In₂Sc₂BiYN₆ (C2), at a pressure of 2 GPa by DFT-PBE => lattice constant a 5.856 Å, lattice constant b 10.03 Å, lattice constant c 5.847 Å, density 7.238 g/cm³, mean distance to the nearest neighbour 2.287 Å, mean distance from the Bi site to its 4 nearest neighbours 2.456 Å
trigonal ZnSiN$_{2}$ (No. 156), uniaxially strained by -0.8% along [1$\bar{1}$00] by HSE06@PBE => computed band gap 2.22 eV